Calculations on tetragonal Al5Co2Rh5Ti2 [P4mm, no. 99] with DFT-PBE yield a density of states within about 0.4 eV of the Fermi level of 0.559 states/eV per atom, a spin polarisation near the Fermi level of 2.81 % and a largest spin moment on one atom of 0.368 μB.

Calculations on cubic HfRb4Se4 [P-43m, no. 215] with DFT-PBEsol yield a volume of 36.7 Å³ per atom.

With DFT-PBE, we obtain for trigonal selenium (at 1 GPa) an enthalpy relative to the C2/m structure of -128.9 meV/atom.

Calculations on tetragonal In4S [P-421c, no. 114] with DFT-r2SCAN (remark: doubtful: it includes the strain energy of another functional's geometry) yield an energy of formation of -0.08 eV per atom.